Computed values

Th3AlN [Cmcm]
functional: r²SCAN
net moment: 0.00 μB per atom

BaSrBiTaO6 [P21]
functional: r²SCAN
mean electron mass: 1.02 electron masses